Computed values

[PBEsol+DMFT] cupric oxide (CuO) [P42/mmc], at the lattice parameters of PdO: theoretical Eg = 2.63 eV
[DFT-LDA] Ba4Nb2O9 [P63/m]: theoretical Eg = 3.57 eV